Calculated properties

| compound | symmetry | case | functional | remark | result | lab value |
|---|---|---|---|---|---|---|
| sodium lanthanum oxide | C2/c, #15 | - | r²SCAN | - | net spin moment 0.00 μB/atom | - |
| Li3Fe3Mo2O12 | I-4m2 | - | r2SCAN+U | the magnetic order is undecided | net spin moment 0.24 μB/atom | - |
| BaCaRe<sub>2</sub>N<sub>4</sub> | P4/mmm, #123 | - | r²SCAN | - | K<sub>0</sub> 145 GPa | - |
| YIr<sub>2</sub>BeB<sub>2</sub> | Cmmm, #65 | - | r²SCAN | - | volume 12.0 Å³ per atom | - |
| Ba<sub>2</sub>SrI<sub>6</sub> | P-6, #174 | - | r2SCAN+rVV10 | - | volume 40.4 Å³ per atom | - |
| ZnW<sub>3</sub>N<sub>6</sub> | P6<sub>3</sub>/mmc, #194 | - | r²SCAN | - | theoretical density 12.08 g/cc; energy relative to the most stable decomposition products 103 meV atom⁻¹; energy of cohesion 5.80 eV per atom | - |
| half-Heusler YPdSb | F-43m | - | r²SCAN | - | theoretical density 7.41 g/cc; energy relative to the most stable decomposition products -141 meV atom⁻¹; energy of cohesion 4.83 eV per atom | - |
| Na<sub>11</sub>Mn<sub>2</sub>I<sub>4</sub>Cl<sub>11</sub> | I-4m2, #119 | - | r2SCAN+U+rVV10 | - | site magnetic moment (max.) 4.46 μ_B; magnetization 0.00 T; energy gain of the FM state over the most stable alternative spin configuration -52.1 meV per magnetic atom | - |
| calcium dioxide | Pna2<sub>1</sub>, #33 | - | r²SCAN | - | theoretical density 3.22 g/cc; energy relative to the most stable decomposition products -2 meV atom⁻¹; energy of cohesion 4.75 eV per atom | CaO2 (I4/mmm): density 3.23 g/cm³ |
| AlSb | F-43m | - | the RPA on formation and cohesion (on PBE's orbitals) | - | RPA formation energy -0.29 eV per atom; atomisation energy per atom within the random phase approximation (RPA) 3.30 eV per atom | formation enthalpy -50.2 kJ/mol (cubic, 298 K), cohesive energy 160 kcal/mol, or 3.47 eV per atom (ZnS type, atomization enthalpy at 298 K, thermochemical cycle) |
| MnWI5 | C2221 | - | r2SCAN+U+rVV10 | - | site magnetic moment (max.) 4.55 μ_B; magnetization 0.00 T; energy gain of the FM state over the most stable alternative spin configuration -205.4 meV per magnetic atom | - |
| ATH | C2/m, #12 | non-spin-polarized | r2SCAN+U+rVV10 | - | theoretical density 2.56 g/cc | Al(OH)3 (gibbsite, P21/c): density 2.4 g/cm³ (average for mineral) |
| Mo<sub>3</sub>C | R-3c, #167 | - | r²SCAN | - | volume 13.3 Å³ per atom | - |
| Rb<sub>2</sub>AgFeCl<sub>6</sub> | R-3m, #166 | - | r2SCAN+rVV10 | - | theoretical density 3.48 g/cc; energy relative to the most stable decomposition products 16 meV atom⁻¹; energy of cohesion 3.33 eV per atom | - |
| ZrGa | I4<sub>1</sub>/amd, #141 | - | r²SCAN | - | formation energy per atom -0.72 eV per atom | - |
| CsNaSn<sub>2</sub> | C2/c, #15 | - | PBE | - | net spin moment 0.00 μB/atom | - |
| RbAu<sub>2</sub> | P6/mmm, #191 | - | r²SCAN | - | K<sub>0</sub> 34 GPa | - |
| LiIr<sub>2</sub>B | P6<sub>3</sub>/mmc, #194 | - | r²SCAN | - | rigidity modulus 80 GPa; Young's modulus 207 GPa | - |
| MnFeP | Pm, #6 | - | r²SCAN | - | formation energy per atom -0.37 eV per atom | - |
| La2AuP2O | C2/m | - | r2SCAN+rVV10 | - | volume 20.9 Å³ per atom | - |
| Ca2Lu2O5 | C2/m | - | r²SCAN | - | formation energy per atom -3.53 eV per atom | - |
| caesium perchlorate | P-43m, #215 | - | HSE06 | - | net spin moment 0.00 μB/atom | - |
| KCr<sub>2</sub>O<sub>4</sub> | C2/m, #12 | - | PBE | - | site magnetic moment (max.) 1.96 μ_B; magnetization 0.00 T; abs(P(E<sub>F</sub>)) 0.0 %; energy gain of the FM state over the most stable alternative spin configuration -13 meV per magnetic atom | - |
| Sr(OH)F | P63mc | - | r2SCAN+rVV10 | - | formation energy per atom -2.80 eV per atom | - |